When a surface Ir atom (bonded to 9 Ir, and to Mo of the adsorbate; 0.2 Å above the adsorbate-free surface's top heavy atom) beside the adsorbed product of the step MoF6 → MoF5* + F* on bare Ir(111) surface (adsorbed at a surface density of 0.98 × 10¹⁴ per cm²) is calculated with r2SCAN on r2SCAN+rVV10 geometries (remark: the product may have lower forms), the ground-state QTAIM charge of Ir is -0.24 e and the atoms-in-molecules (AIM) charge on Ir with the core vacancy present and its charge counted is -0.38 e.
We ran r2SCAN+rVV10 on one Ir atom on a free-standing 1H-MoS2 sheet with an O impurity on one S site of the upper surface (at its adsorption site for approach from above) and found that its Bader charge on the Ir atom is 0.15 e, its local magnetic moment on the Ir atom from Hirshfeld partitioning is 0.54 Bohr magnetons, its total spin magnetic moment is 1 Bohr magnetons, its d_min(Ir–S) is 2.13 Å and its d_min(Ir–Mo) is 2.73 Å.